Computed values

When InGaAlP3 (space group Imm2) (+2% biaxial strain in the (001) plane) is calculated with HSE06@PBE, the calculated E_gap is 2.1 eV. When hexagonal NaHgSb (space group P6_3/mmc, hexagonal) is calculated with PET-MAD-S 1.6+D3(BJ) (machine-learned potential), the E_f is -0.3 eV per atom. We ran DFT (LDA) on tetragonal RbFeCl4 (rubidium tetrachloroferrate(III)) (space group P4/mmm, tetragonal) (remark: doubtful: the gap is so narrow that the bands may be inverted) and found that its electron band mass is 3.15 m_e. When a sheet of BiSbTe3 is calculated with GLLB-SC, the calculated smallest direct gap is 1.644 eV.